compound	functional	remark	activation energy relative to the separately adsorbed reactants [eV]
Rh(CH<sub>2</sub>CHCH<sub>2</sub>)<sub>2</sub>* + O* -> Rh(CH<sub>2</sub>CHCH<sub>2</sub>)(CH<sub>2</sub>CHCH)* + OH* on Rh (100)	rev-vdW-DF2	this method missed its lab check	0.91